First-principles data

vacancy-ordered double perovskite I6PtRb2
functional: r2SCAN+rVV10
formation energy relative to the convex hull: 0.0 meV atom⁻¹
cohesive energy (E_coh): 2.74 eV atom⁻¹
crystallographic density Dx: 5.36 g/cc
formation energy E_f calculated with spin–orbit coupling (SOC): -0.893 eV atom⁻¹

InGaF4 (space group C2/c)
functional: DFT (r2SCAN)
E(VB) − E(VB−1): 2.07 eV

tetragonal Ni9CuSn2 intermetallic (space group P4/mmm)
functional: DFT (r2SCAN)
Fermi-level density of states: 0.84 per eV per atom

tetragonal Mn2ZrSe4 (manganese zirconium selenide) (space group P4122)
functional: r2SCAN shifted to the HSE06 gap
static refractive index n(0): 2.93
ε_inf: 8.58
refractive index n (λ = 589 nm): 3.44
long-wavelength refractive-index anisotropy: 0.015
589 nm birefringence: 0.093
direct absorption onset at α = 1 μm⁻¹: 1.64 eV

trigonal K2LuO8RbV2 (space group P-3m1)
functional: DFT (r2SCAN)
formation energy relative to the convex hull: 0.0 meV atom⁻¹
cohesive energy (E_coh): 5.58 eV atom⁻¹
crystallographic density Dx: 4.15 g/cc

monoclinic CeIn3Br6 (cerium indium bromide) (space group P21/c)
functional: r2SCAN+U
magnetic moment: 0.1 μ_B/atom

tetragonal MgTi4Ir5 intermetallic (space group P4/mmm)
functional: DFT (r2SCAN)
Fermi-level density of states: 0.58 per eV per atom

monoclinic As2La4PSb (space group P2/m)
functional: r2SCAN+rVV10
main component Vzz of the EFG tensor at Sb: -0.75 ×10²¹ V/m²
EFG asymmetry parameter η at the Sb site: 0.69
magnitude of the Sb quadrupole coupling constant: 9.79 MHz
highest-frequency Sb NQR line: 2.72 MHz
main component Vzz of the EFG tensor at P: 0.18 ×10²¹ V/m²
EFG asymmetry parameter η at the P site: 0.69

trigonal Ba3CaU2S9 (barium calcium uranium sulfide) (space group P-3m1)
functional: r2SCAN+rVV10
occupied S 3p band center relative to the valence band maximum: -2.11 eV

Ba2Mg15Zn2 (space group R-3m)
functional: DFT (r2SCAN)
ρλ along the worst axis: 26.8 ×10⁻¹⁶ Ω m²

cubic Ra2MgPaO6 (radium magnesium protactinium oxide) (space group Fm-3m)
functional: DFT (r2SCAN)
theoretical Eg (insulating spin channel): 3.96 eV

tetragonal CoPd8 intermetallic (space group I4/mmm)
functional: DFT (r2SCAN)
interband imaginary permittivity ε″ at 0.5 eV: 77
interband imaginary permittivity ε″ at 0.75 eV: 58
interband imaginary permittivity ε″ at 1 eV: 44
interband imaginary permittivity ε″ at 1.25 eV: 37
interband imaginary permittivity ε″ at 1.5 eV: 31
interband imaginary permittivity ε″ at 2 eV: 21